DFT results

CoNi3Al3 (Imm2) by EAM (force field) (remark: doubtful: it relaxed to a cell whose proportions differ from the given one's by over 8%) → isotropic shear modulus μ (Hill approximation) 30.83 GPa, Young's modulus (Voigt–Reuss–Hill average) 81.44 GPa, polycrystalline Poisson's ratio ν (Hill average) 0.321, longitudinal sound velocity v_l (polycrystalline) 4.563 km s⁻¹, transverse sound velocity v_t of the polycrystalline aggregate 2.344 km s⁻¹, elastic Debye temperature θ_D 329.4 K
Cu2C2N2SeS (Pm) by r2SCAN → average electron effective mass 1.73 m_e